First-principles data

transition-state theory on r2SCAN+rVV10 predicts that bis(ethylcyclopentadienyl)ruthenium adsorbed on a full inhibitor layer of methanesulfonic acid (bound by MeSO3H → CH3SO3* + ½ H2; 5.6 per nm²), less one molecule per cell, on clean TiN(100) (1.78 nm² cell, gas at 10 Pa) (remark: not checked against measurements; with estimated vibrations) has a log10 of the fractional coverage of physisorbed or chemisorbed intact molecules in equilibrium with the gas at 250 °C, not counting reactions of -6.7.

transition-state theory on rev-vdW-DF2//r2SCAN+rVV10 gives RuO4 adsorbed on a full inhibitor layer of thiophene (bound by thiophene → C4H3S* + ½ H2; 4.7 per nm²) on bare (111) face of copper (1.48 nm² cell, gas at 10 Pa) (remark: not checked against measurements; it binds more strongly between the inhibitors; the adsorbed precursor is ionized, so this holds only at about one per cell; with estimated vibrations) a log10 of the fractional coverage of physisorbed or chemisorbed intact molecules in equilibrium with the gas at 250 °C, not counting reactions of -4.2.